Ca3InN3 [No. 176], (0001)-oriented surface, 10.0 Å thin film by r²SCAN → E_vac − E_VBM 4.11 eV
Pd8InGa2 [No. 71], (001)-oriented surface, 12.1 Å thin film by PBEsol+DMFT (remark: doubtful: differences from other cells or methods may come from unequal k-meshes, smearings or other settings) → effective mass enhancement 1.022
Hf3TaMn4 [No. 123], bismuth substituting for tantalum, 1-in-4 replacement by r²SCAN (remark: doubtful: two programs disagree under PBEsol) → substitution energy E_sub 2.04 eV
Cs3RbNa2As2 [P3m1], (11-20) surface, 13.5 Å film by r²SCAN → specific surface energy 0.29 J/m^2
Nb4VRu [Cmmm] by r²SCAN → average distance from V to its 8 nearest neighbors 2.739 angstrom
Ni3Cu2Ga [No. 164] by PBEsol → formation enthalpy -0.18 eV per atom
InGa5N2As4 [No. 6], antimony substituting for arsenic (site 3 of 4), 1-in-8 replacement by HSE06 (remark: doubtful: it includes the strain energy of another functional's geometry) → substitution energy E_sub 0.89 eV
Sc3In2Al2N7 [No. 160], oxygen substituting for nitrogen (site 7 of 7), x_O = 3.57% by r²SCAN → lattice constant a 3.129 angstrom, c lattice constant 53.69 angstrom, avg. dopant–NN distance (6 neighbors) 2.295 angstrom, relative variation of the volume per atom -0.027 %
V3C [No. 62] by r2SCAN+rVV10 → density of electronic states g(E) within roughly 0.4 eV on either side of the Fermi level 0.749 states/eV per atom
L10 NiFe [P4/mmm], Sn substituting for Ni, 6.25% Sn by PBEsol → density of electronic states g(E) within roughly 0.4 eV on either side of the Fermi level 0.830 states/eV per atom, spin polarisation in the vicinity of the Fermi level -29.75 %, net magnetic moment of the simulation cell (spin only) 49.21 Bohr magnetons, largest local magnetic moment (spin contribution) 2.563 Bohr magnetons
LaY4Al2 [R-3m] by PET-OMat-S (machine-learned potential) → cell volume per atom 28.2 A^3/atom
Ba2SrTaO6 [No. 12], (010)-oriented surface, 9.1 Å thin film by r²SCAN → work function φ 5.53 eV
MgV4O10 [No. 2] by r²SCAN (remark: doubtful) → calculated widest gap in the density of states around EF 1.488 eV
Mo3CoNi2Si3 [No. 44], (010)-oriented surface, 6.1 Å thin film by PBEsol → work function φ 4.81 eV
Zr2V3Ir [No. 166], molybdenum substituting for vanadium, 1-in-12 replacement by r²SCAN → substitution energy E_sub 0.18 eV
Sn, (110) thin film, film thickness ~8 Å by rMS-RPBEl → density of electronic states g(E) within roughly 0.2 eV on either side of the Fermi level 0.514 states/eV per atom
Cu2CdSnSe2Te2 [No. 42] by OFR2 → density of electronic states g(E) within roughly 0.4 eV on either side of the Fermi level 0.160 states/eV per atom
Na2MnSiO4 [Pc], neutral O vacancy (site 2 of 4), 32-atom cell by DD-r2SCANH → calculated widest gap in the density of states around EF 4.871 eV, calculated highest occupied to lowest unoccupied eigenvalue gap 4.871 eV, net magnetic moment of the simulation cell (spin only) 20 Bohr magnetons, largest local magnetic moment (spin contribution) 4.310 Bohr magnetons
PtAl8 [I4/mmm], neutral He interstitial, 27-atom cell, Al-rich by r2SCAN+SOC (remark: doubtful: it includes the strain energy of another functional's geometry) → formation enthalpy 3.95 eV
CdSe [No. 136], (001)-oriented surface, 10.8 Å thin film by HSEsol (remark: doubtful: it includes the strain energy of another functional's geometry) → specific surface energy 0.38 J/m^2
Ba2LaTaO6 [No. 12], rubidium substituting for barium, x_Rb = 25% by PBEsol → net magnetic moment of the simulation cell (spin only) 1 Bohr magnetons, largest local magnetic moment (spin contribution) 0.257 Bohr magnetons
Ni3C [No. 167], tantalum substituting for nickel, 1-in-24 replacement by r²SCAN → density of electronic states g(E) within roughly 0.4 eV on either side of the Fermi level 0.561 states/eV per atom
ZrTi4 [C2/m], W substituting for Ti, 1 in 24 by HSE06 → density of electronic states g(E) within roughly 0.4 eV on either side of the Fermi level 1.010 states/eV per atom
δ′-Ti2N by r2SCAN+D3(BJ)+SOC → density of electronic states g(E) within roughly 0.4 eV on either side of the Fermi level 0.454 states/eV per atom